Compound; Symmetry; Method; Remark; Enthalpy of formation [eV atom⁻¹]
Cs3Rb3Zn2HgTe3; Imm2; PET-OMat-S (machine-learned potential); -; -0.63
BaCa3Al8; P3m1; HSE06; doubtful: it includes the strain energy of another functional's geometry; -0.27
W7Ru; C2/m; HSE06; -; 0.10
SnCd4S2Te3; R3m; HSE06; -; -0.49